First-principles data

According to r2SCAN, BaSrGe (space group P4/nmm) has a magnitude of the Sr quadrupole coupling constant of 1.67 MHz, a frequency of the uppermost Sr NQR line of 0.279 MHz, an EFG Vzz (Ge) of 0.25 ×10²¹ V/m², a ηQ(Ge) of 0.00, a magnitude of the Ge quadrupole coupling constant of 1.21 MHz and a frequency of the uppermost Ge NQR line of 0.201 MHz.
According to r2SCAN, K4IrO4 (space group C2/m) has a shear modulus G of 17.5 GPa, a Young's modulus (Y) of 45.0 GPa, a ν of 0.28, a crystallographic density Dx of 4.02 g cm⁻³, an inverse volume compressibility of 31.2 GPa and an AU of 1.8.
According to r2SCAN, orthorhombic CaBiMgO₄ (space group Imma, orthorhombic) has a density of states at the Fermi level of 0.23 per eV per atom.
At the r2SCAN+rVV10 level, hexagonal La₂Ru₂I (space group P6₃/mmc, hexagonal) shows a formation enthalpy of -0.69 eV per atom.
At the r2SCAN level, orthorhombic Ag₅Zn₆ (space group Immm, orthorhombic) shows a shear modulus G of 24.3 GPa, a Young's modulus (Y) of 67.3 GPa, a ν of 0.38, a crystallographic density Dx of 8.81 g cm⁻³, an inverse volume compressibility of 94.1 GPa and an AU of 1.6.
At the r2SCAN+rVV10 level, orthorhombic RbLuMnTe₃ (space group Cmcm, orthorhombic) shows an electron occupation of the 4p subshell per rubidium atom of 6.0, a centroid of the occupied Rb 4p PDOS (E_VBM = 0) of -11.09 eV, an electron occupation of the 5d subshell per lutetium atom of 2.0, an electron occupation of the 4f subshell per lutetium atom of 14, a centroid of the occupied Lu 4f PDOS (E_VBM = 0) of -4.92 eV and an electron occupation of the 3d subshell per manganese atom of 5.4.
According to r2SCAN, Heusler DyPd₂In has an average Bader charge of Dy of 1.62 e, an average Bader charge of Pd of -0.93 e and an average Bader charge of In of 0.24 e.
According to r2SCAN+U, monoclinic Ag₂Ni₂RhO₆ (space group C2/m, monoclinic) has an electron occupation of the 4d subshell per silver atom of 9.7, an EF-referenced center of mass of the occupied Ag 4d partial DOS of -3.36 eV, an electron occupation of the 3d subshell per nickel atom of 8.1, an EF-referenced center of mass of the occupied Ni 3d partial DOS of -3.60 eV, an electron occupation of the 4d subshell per rhodium atom of 7.0 and an EF-referenced center of mass of the occupied Rh 4d partial DOS of -3.19 eV.
According to r2SCAN, monoclinic RbNbNiS₃ (space group P2₁/m, monoclinic) has a real permittivity ε′ at 633 nm of 8.7 and an imaginary part of the relative permittivity at 633 nm of 6.2.
According to r2SCAN, La2Zr2O7 (space group C2/m) has a density-of-states mass of conduction electrons of 0.55 m₀, a CB effective density of states at room temperature of 1e+19 cm⁻³, an energy separation to the next conduction band of 0.70 eV, a mh* of 2.3 m₀, a DOS effective mass m*_DOS (holes) of 4.4 m₀ and an effective DOS Nv (T = 300 K) of 2.3e+20 cm⁻³.
According to r2SCAN+rVV10, SrHI2 (space group C2/m) has an electron effective mass me* at 10° from c of 0.53 m₀, an electron m* (∥ b) of 0.73 m₀ and an effective electron mass at 10° to the a* axis of 1.2 m₀.
According to HSE06, trigonal CsCdAsBr₆ (space group P312, trigonal) has a computed band-gap energy of 3.93 eV.